Simulation summary

When Zn₂CuSr₂ (C2/m) is calculated with r2SCAN, the B_0 is 34 GPa.
We ran r2SCAN on CrUB₄ (Pbam) and found that its B_0 is 223 GPa.
When ScZr6N8 (Fm-3m) is calculated with r2SCAN, the B_0 is 239 GPa.
We ran r2SCAN on CaRhSn (P4/nmm) and found that its B_0 is 65 GPa.
We ran r2SCAN on Ga₈Pd₄Y (I4/mmm) and found that its B_0 is 120 GPa.
When Al₄IrFeY₂ (Amm2) is calculated with r2SCAN, the B_0 is 94 GPa.
We ran r²SCAN+rVV10 on BiLa₅S₄ (I4/mmm) and found that its B_0 is 75 GPa.
We ran r2SCAN on Y6CoZn5 (Immm) and found that its B_0 is 66 GPa.
When ErMnNi4 (F-43m) is calculated with r2SCAN, the B_0 is 153 GPa.
We ran r²SCAN+U on V₂P₅O₁₆ (P2/c) and found that its B_0 is 44 GPa.
We ran r2SCAN on Al₃Ag₂Y₃ (Cmcm) and found that its B_0 is 77 GPa.
When Zn₃Pt₄Mg (I4/mmm) is calculated with r2SCAN, the B_0 is 180 GPa.
We ran r2SCAN on Ca2Ga3Si (Pmm2) and found that its B_0 is 58 GPa.
When GaIn₂Sc₃ (P4/mmm) is calculated with r2SCAN, the B_0 is 75 GPa.
When Mn2FeAl3 (P4/mmm) is calculated with r2SCAN, the B_0 is 120 GPa.
When Sc6SiAs2S3 (C2/m) is calculated with r2SCAN, the B_0 is 93 GPa.
We ran r2SCAN on MgTa₂P₆O₂₁ (P2₁/c) and found that its B_0 is 38 GPa.
When Gd2PtAl6Si4 (R-3m) is calculated with r2SCAN, the B_0 is 90 GPa.
We ran r2SCAN on Li₄Na₂CsB₇O₁₄ (P-1) and found that its B_0 is 58 GPa.
We ran r²SCAN+U on Mn₃Cr₂NbP₆O₂₄ (P1) and found that its B_0 is 121 GPa.
When AlLaCaO₄ (I4mm) is calculated with r2SCAN, the B_0 is 169 GPa.
When SnPt₇Ge₂ (I4/mmm) is calculated with r2SCAN, the B_0 is 209 GPa.
When MgZr3O (Cmcm) is calculated with r2SCAN, the B_0 is 109 GPa.
When perovskite NiKF₃ is calculated with r²SCAN+U, the B_0 is 86 GPa. Experimentally, it has a bulk modulus of 83.41 GPa (perovskite, 298 K, isothermal, ultrasonic pulse).